Simulation summary

Calculations on a neutral As antisite on the P site (site 5 of 6) in ordered NbAs0.25P0.75 (#8) (simulation box of 32 atoms) with r2SCAN+D3(BJ)+SOC yield a DOS near E_F (about ±0.4 eV) of 0.240 states/eV per atom.